With r2SCAN, we obtain for tetragonal Pb4CaO5 [I4/m, #87] a ΔE_f of -1.59 eV per atom.
Calculations on orthorhombic TaNi2B4 [Immm, #71] with r2SCAN yield a ΔE_f of -0.45 eV per atom.
With r2SCAN, we obtain for SnPd [Pnma] a ΔE_f of -0.51 eV per atom.
With PBEsol, we obtain for monoclinic LiCe2OsO6 [P2_1/c, #14] a ΔE_f of -2.58 eV per atom.
Calculations on orthorhombic Zr2NiSi3 [Fmmm, #69] with MACE-MPA-0 (machine-learned potential) yield a ΔE_f of -0.76 eV per atom.
Calculations on rhombohedral Ga3Al4P6Sb [R3m, #160] with PET-MAD-S 1.6 (machine-learned potential) yield a ΔE_f of -0.57 eV per atom.
With rev-vdW-DF2, we obtain for monoclinic TaPtS2Se2 [Cm, #8] a ΔE_f of -0.65 eV per atom.
With LDA, we obtain for trigonal Sn2GeTe6 [P-3m1, #164] a ΔE_f of -0.09 eV per atom.
Calculations on tetragonal Mo4IrRhCo2 [P4/mmm, #123] with mBEEF yield a ΔE_f of -0.08 eV per atom.
With MS-PBEl, we obtain for trigonal SnTiPtSe6 [P-31c, #163] (remark: doubtful: it includes the strain energy of another functional's geometry) a ΔE_f of -0.55 eV per atom.
Calculations on monoclinic Pb2CdSn3S6 [C2/m, #12] with GAM (remark: doubtful: it includes the strain energy of another functional's geometry) yield a ΔE_f of -0.30 eV per atom.
Calculations on hexagonal Zr3Hf3GeSi2 [P-62m, #189] with r2SCAN yield a ΔE_f of -0.77 eV per atom.
Measurements on AlPO4 (berlinite, P3121) find a formation enthalpy of -1733.4 kJ/mol, or -2.9942 eV/atom (298.15 K). Calculations on orthorhombic AlPO4 [Cmcm, #63] with LDA (remark: doubtful: it includes the strain energy of another functional's geometry) yield a ΔE_f of -2.93 eV per atom.
Calculations on InAl4BP6 [Cm] with LDA yield a ΔE_f of -0.35 eV per atom.
Calculations on rhombohedral In3Ga2P2Bi3 [R3m, #160] with HSE06 (remark: doubtful: it includes the strain energy of another functional's geometry) yield a ΔE_f of -0.05 eV per atom.
With r2SCAN, we obtain for cubic IrAg7 [Fm-3m, #225] a ΔE_f of 0.16 eV per atom.